Simulation summary

According to r2SCAN+rVV10, the reaction O-H* + AlMe2(OiPr) → O-AlMe2* + iPrOH (first ligand exchange) on (101) surface of α-cristobalite SiO2 with 4.9 Q³ silanols per nm² (1.63 nm² supercell) has a highest occupied level of the slab relative to the vacuum level before the reaction of -8.31 eV, a position of the initial slab's lowest empty electronic state relative to E_vac of -1.59 eV and a change in outward dipole moment per cell from the initial surface to the transition state of 0.44 e Å.
At the r2SCAN+rVV10 level, the etch step (*Ge)(*Si)(*SiF)SiF + F2(g) → (*Ge)(*SiF)SiF2 + *SiF (F2 breaking the Si-Si back bond; Ge in place of one of the site's Si neighbours) on Si(100)-(2×1), with one F on each dimer atom (1.18 nm² cell) (remark: its k-points omit Γ, so the gap may be too wide) shows a highest occupied level of the slab relative to the vacuum level before reaction of -6.74 eV, a lowest unoccupied orbital energy of the initial slab on the absolute vacuum scale of -5.31 eV, a highest occupied energy level of the slab relative to vacuum after the reaction step and removal of any gaseous product of -6.87 eV and a vacuum-aligned lowest unoccupied level of the product slab, free of gaseous products of -5.25 eV.